Formula; Symmetry; Theory; Result
Sr2InN; Cmcm; r2SCAN+rVV10; "indium electric field gradient (Vzz) 15.0 ×10²¹ V/m²; EFG asymmetry parameter η at the In site 0.32; unsigned quadrupole coupling constant (QCC) of In 281 MHz; highest In NQR frequency 46.4 MHz; nitrogen electric field gradient (Vzz) 1.25 ×10²¹ V/m²; EFG asymmetry parameter η at the N site 0.74"
MoBr3; P6_3/mcm, no. 193; r2SCAN+U+rVV10; "molybdenum electric field gradient (Vzz) -0.79 ×10²¹ V/m²; EFG asymmetry parameter η at the Mo site 0.00; unsigned quadrupole coupling constant (QCC) of Mo 0.420 MHz; highest Mo NQR frequency 0.126 MHz; bromine electric field gradient (Vzz) -28.6 ×10²¹ V/m²; EFG asymmetry parameter η at the Br site 0.25"